DFT results

CaLaPdZn (F-43m), on the lattice of CaLaPdAu | r2SCAN | electronic DOS in a window of about ±0.2 eV centered on the Fermi energy 0.688 states/eV per atom | Fermi velocity averaged over the Fermi surface 4.888 10⁵ m/s | Drude ħω_p (rms average over x, y and z) 4.610 eV | direction-averaged ρλ 12.68 10⁻¹⁶ Ω m²
KAgSe (#129), +3.6% shear strain between [001] and [110] | r2SCAN (remark: without LO-TO splitting) | top zone-centre optical mode 147 cm-1
Ba3Ca4O7 (#71), on the lattice of Ba3Sr4O7 | HSE06 | theoretical band gap Eg 3.83 eV
CsRbHgTe (#216) | HSE06 | mean atomic volume 44.0 A^3/atom
Zn7Se4S2Te (#8) | LDA | theoretical band gap Eg 0.79 eV
MoRh6Sn (#123) | PBEsol (remark: without LO-TO splitting) | top zone-centre optical mode 243 cm-1
Ge3S5Se (#146) | r²SCAN+SOC | average electron effective mass 0.36 m_0
LiGaSSe (I212121) | PBEsol+D3 | theoretical direct gap Eg,dir 2.592 eV
potassium aurate (KAuO2) (#63) | r2SCAN | mass per unit volume 5.841 g/cm³ | nearest-neighbor distance averaged over all atoms 2.176 angstrom | lattice parameter along the a axis 4.210 angstrom | b 12.02 angstrom | cell length c 6.023 angstrom | average distance from the K site to its 6 nearest neighbors 2.769 angstrom; vs measured: KAuO2 (Pmmm): density 7.06 g/cm³ (X-ray powder diffraction)
ZrIn2Ga (#123) | TPSS (remark: doubtful: it includes the strain energy of another functional's geometry) | heat of formation -0.31 eV per atom
Si3Ge2Sn (#156) | HSE12 | theoretical direct gap Eg,dir 0.597 eV
HgTl2PbBr4 (#12), -0.75% biaxial strain in the (010) plane | r2SCAN | lattice parameter along the a axis 13.76 angstrom | b 4.566 angstrom | cell length c 9.389 angstrom | mass per unit volume 6.877 g/cm³ | nearest-neighbor distance averaged over all atoms 3.127 angstrom | minimum first-shell distance around Tl 3.202 angstrom
black phosphorus (P), -2.25% uniaxial strain along [100], other dimensions held | r²SCAN+D3(BJ) | lowest zone-centre optic mode frequency (negative when imaginary) 127.3 cm-1
TiFe4Pd (#216) | MACE-MPA-0 (machine-learned potential) | polycrystalline longitudinal sound velocity 5.846 km/s | vt (polycrystal) 3.232 km/s | elastic Debye temperature θD 454.6 K
CsRbTe (P4/nmm), +3% biaxial strain in the (001) plane, other dimensions held | PBEsol (remark: without LO-TO splitting) | top zone-centre optical mode 75 cm-1
Nb6CN5 (#38) | PBEsol | electrical resistivity at 300 K 19.8 μΩ·cm
In4SbPBi2 (#82) | r2SCAN | mass per unit volume 6.276 g/cm³ | nearest-neighbor distance averaged over all atoms 2.704 angstrom | lattice parameter along the a axis 6.499 angstrom | cell length c 12.90 angstrom | average distance between Sb and its 4 nearest neighbours 2.831 angstrom | average distance between P and its 4 nearest neighbours 2.595 angstrom
Zr6Zn2P (#189) | PBEsol | incompressibility 119 GPa
Ga2AlNSb2 (#156) | HSE06 | theoretical band gap Eg 0.00 eV
LaBi2O4Br (#123), +1.6% uniaxial strain along [100] | PET-OMAD-S (machine-learned potential) | strain-induced change in total energy 2.134 meV/atom | applied uniaxial stress (σ > 0 for tension) 2.062 GPa
Zr4InB2Se (#187), on the lattice of Zr4InC2Se | PBEsol | electrical resistivity at 300 K 44.2 μΩ·cm
Ru3Al2Si (#123) | SevenNet-0 (machine-learned potential) | polycrystalline shear modulus in the Voigt-Reuss-Hill approximation 62.77 GPa | polycrystalline Young's modulus (Hill) 171.4 GPa | c11 293.9 GPa | c12 159.5 GPa | c13 174.5 GPa | c33 307.1 GPa
cesium cyanide (CsCN) (#59) | r²SCAN+D3(BJ)-ATM (remark: doubtful) | directionally averaged hole effective mass (harmonic mean) 2.281 m_0
cubic BAs (F-43m), +2% uniaxial strain along [001] | r2SCAN | strain-induced change in total energy 4.458 meV/atom | applied uniaxial stress (σ > 0 for tension) 5.296 GPa
Rb3GaF6 (#2) | r2SCAN | polycrystalline shear modulus in the Voigt-Reuss-Hill approximation 7.27 GPa | polycrystalline Young's modulus (Hill) 20.52 GPa | Poisson's ratio νH in the Hill approximation 0.411 | polycrystalline longitudinal sound velocity 3.457 km/s | vt (polycrystal) 1.341 km/s | elastic Debye temperature θD 172.4 K
BeGeN2 (#122) | TPSS | average electron effective mass 0.29 m_0
LiBeN (#14) | mBJ | theoretical band gap Eg 4.23 eV
Li2InAlSe2S2 (#5) | PBEsol | incompressibility 40 GPa
LaAgMg4In (P4/mmm) | r2SCAN | mass per unit volume 4.371 g/cm³ | nearest-neighbor distance averaged over all atoms 2.967 angstrom | lattice parameter along the a axis 4.754 angstrom | cell length c 7.713 angstrom | average distance between In and its 11 nearest neighbours 3.342 angstrom | average distance between Mg and its 11 nearest neighbours 3.224 angstrom
ScPdF6 (P-1) | r2SCAN | mean atomic volume 13.6 A^3/atom
ZnSbSe (#31) | r²SCAN+rVV10 | theoretical band gap Eg 0.00 eV
BaAlAs2O8 (P-3m1) | r2SCAN | electronic DOS in a window of about ±0.4 eV centered on the Fermi energy 0.564 states/eV per atom